## bcc niobium metal, Gd_Nb, 1/32 substitution
DFT (r2SCAN) results
density of states within about 0.4 eV of the Fermi energy: 1.371 states/eV per atom
spin polarization P close to the Fermi level: 0.36 %
net magnetic moment of the simulation cell (spin only): 8.436 Bohr magnetons
largest on-site spin moment: 7.299 Bohr magnetons

## Ba4In2O (space group I41/amd, tetragonal)
DFT (r2SCAN) results
density of states within about 0.4 eV of the Fermi energy: 0.266 states/eV per atom